## reaction Ru(dmbd)(CO)3* + O* → Ru(CO)3* + CH3C(CH2)C(CH3)CH2O* on Ru(10-15), dmbd: 2,3-dimethylbutadiene
harmonic transition-state theory on r2SCAN+rVV10//rev-vdW-DF2 results
remark: the same calculation in rev-vdW-DF2 missed its lab check on barriers; the barrier may be far too high, as the path may not begin at the reactant's lowest pose
log10 of the forward rate constant in s⁻¹ (200 °C, per site at unit coverages): -8.0
log10 of the forward rate constant in s⁻¹ (300 °C, per site at unit coverages): -4.2
log10 of the forward rate constant in s⁻¹ (400 °C, per site at unit coverages): -1.5
log10 of the backward rate constant in s⁻¹ (300 °C, per site at unit coverages): -1.1

## the reaction MoF6* → MoF5* + F* on Mo(110) precovered with 14.3 Al per nm², 1.12 nm² cell
harmonic transition-state theory on r2SCAN+rVV10//rev-vdW-DF2 results
remark: the same calculation in rev-vdW-DF2 missed its lab check on clean surfaces' barriers; an adsorbed state may be short-lived; the saddle is mainly another motion than the bond's breaking; may be too fast, as any rise to the separated fragments isn't counted
log10 of the forward rate constant in s⁻¹ (200 °C): 5.7
log10 of the forward rate constant in s⁻¹ (300 °C): 6.8
log10 of the forward rate constant in s⁻¹ (400 °C): 7.5

## step CH$_{3}$OH* → CH$_{3}$* + OH* on the (211) surface of iridium precovered with 1.6 (Cp) per nm², A = 1.82 nm²
harmonic transition-state theory on RPBE//rev-vdW-DF2 results
log10 of the forward rate constant in s⁻¹ (200 °C): -2.9
log10 of the forward rate constant in s⁻¹ (300 °C): -0.2
log10 of the forward rate constant in s⁻¹ (400 °C): 1.8
log10 of the backward rate constant in s⁻¹ (300 °C, per site at unit coverages): -10.3
log10 of the reaction probability per collision from the gas (300 °C, if the layer doesn't block it): -16.5

## step in which adsorbed CHCHCCHCHCHO and adsorbed O react to give adsorbed CHCHCCHCHCO and adsorbed OH on Rh(100)
harmonic transition-state theory on RPBE//rev-vdW-DF2 results
log10 of the forward rate constant in s⁻¹ (200 °C, per site at unit coverages): 3.1
log10 of the forward rate constant in s⁻¹ (300 °C, per site at unit coverages): 4.8
log10 of the forward rate constant in s⁻¹ (400 °C, per site at unit coverages): 6.0
log10 of the backward rate constant in s⁻¹ (300 °C, per site at unit coverages): -0.5